crystal, space group, system, theory, remark, result, measured
1T-HfSe2, P-3m1, "interstitial Li, in the growth that favours it most", r2SCAN+rVV10 with HSE06 band edges, -, E_form at the VBM (q = +1) -1.04 eV; E_form at the VBM (q = 0) 0.10 eV, -
zinc-blende GeSi, -, substitutional nitrogen on the germanium site (NGe), r2SCAN with HSE06 band edges, -, "ZPL position for hole capture by a center of charge -1 0.62 eV; relaxation energy for hole capture in charge state -1 0.18 eV; average phonon energy for hole capture in charge state -1 28 meV; Huang–Rhys factor S (lower bound, hole capture, q = -1) 6.3; classical barrier height Eb for nonradiative h⁺ capture at q = -1 0.28 eV; peak photon energy emitted if hole capture by the -1 charge state is radiative 0.44 eV", -
sodium dysprosium chloride Na3DyCl6, #14, native sodium interstitial (Na_i), r2SCAN+rVV10 with HSE06 band edges, further charges may be stable; 4f levels left out, (+/0) level relative to the valence band maximum 5.49 eV; (+/0) level's depth below the conduction band minimum 1.27 eV, -
iron platinum nitride Fe3PtN, #221, -, DFT-r2SCAN, -, total magnetic moment per atom 1.75 Bohr magnetons per atom, saturation moment per atom = 1.58 μB (fcc)